Simulation summary

| crystal | symmetry | system | theory | E_strained − E_unstrained [meV atom⁻¹] | ⟨σ∥⟩ (tension positive) [GPa] |
|---|---|---|---|---|---|
| rhombohedral CsF6Pb2Tl | R3 | under biaxial strain of +1% in the (0001) plane, other dimensions fixed | PBE | 0.346 | 0.641 |